tetragonal (P42/nmc) phase of Hf$_{0.5}$Zr$_{0.5}$O$_{2}$ doped with Y on 12.5% of cation sites, with 3.12% of the O sites vacant for charge compensation, -2% biaxial strain relative to the polar phase's (001) plane, lowest-energy orientation for this phase, one Hf$_{14}$Zr$_{14}$Y$_{4}$O$_{62}$ SQS cell; HSE06 on r2SCAN+rVV10 geometries (remark: not checked against measurements); highest occupied state relative to that of the polar Pca2_1 film (anion alignment): 0.04 eV; CBM relative to the polar Pca21 film's CBM, anion-aligned: 0.16 eV
Ru(acac)2(CO)2 adsorbed on Al-terminated RuAl(100) precovered with 14.9 Al per nm², 1.61 nm² cell, acac: acetylacetonate; rev-vdW-DF2 (remark: the program warned about an electronic state; an adsorbed state may be short-lived; the layer is metastable); longest Ru-C bond length in the adsorbate: 2.02 angstrom